Computed values

Formula; Symmetry; Theory; Remark; Result
PdPtF₈; No. 44; SevenNet-0 (machine-learned potential); -; max. Γ phonon freq. (computed cell) 641.0 cm⁻¹
Ti₅Ni₃Pd₃Al; No. 44; PET-OMat-S (machine-learned potential); -; "max. Γ phonon freq. (computed cell) 322.2 cm⁻¹; mixing enthalpy with respect to Immm Ti₅Ni₆Al and Immm Ti₅Pd₆Al 27.32 meV per atom"
Ag₂TeSO₆; No. 8; SevenNet-l3i5+D3(BJ) (machine-learned potential); -; max. Γ phonon freq. (computed cell) 877.2 cm⁻¹
KRbU2O6; Fm-3m; PBEsol+U; -; "max. Γ phonon freq. (computed cell) 807.3 cm⁻¹; maximum site-projected spin moment 0.868 Bohr magnetons; mixing enthalpy with respect to Pm3̄m RbUO₃ and Pm3̄m KUO₃ 0.441 meV per atom"
Rb2CuAuBr6; I4/mmm; PET-OMat-S (machine-learned potential); -; max. Γ phonon freq. (computed cell) 291.8 cm⁻¹
La₃LuAl₄O₁₂; No. 229; GGA-PBEsol; -; max. Γ phonon freq. (computed cell) 764.6 cm⁻¹
Ba₃SrLa₂O₆; No. 5; MACE-MPA-0 (machine-learned potential); -; "max. Γ phonon freq. (computed cell) 282.0 cm⁻¹; mixing enthalpy with respect to Immm Ba₂LaO₃ and Immm Sr₂LaO₃ 1.892 meV per atom"
Cr₃Ni₃C₂N₂; No. 8; SevenNet-0 (machine-learned potential); -; max. Γ phonon freq. (computed cell) 640.3 cm⁻¹
Sn₂ZrTiO₆; No. 107; MACE-MPA-0 (machine-learned potential); doubtful: it relaxed to a cell whose proportions differ from the given one's by over 8%; "max. Γ phonon freq. (computed cell) 807.5 cm⁻¹; mixing enthalpy with respect to P4mm SnTiO₃ and P4mm SnZrO₃ 6.737 meV per atom"
Co6BPb2; Fm-3m; GGA-PBEsol; -; max. Γ phonon freq. (computed cell) 636.0 cm⁻¹
Hf₇Ta; No. 229; SevenNet-0 (machine-learned potential); -; max. Γ phonon freq. (computed cell) 85.36 cm⁻¹
Ge; No. 139; r²SCAN; -; max. Γ phonon freq. (computed cell) 309.1 cm⁻¹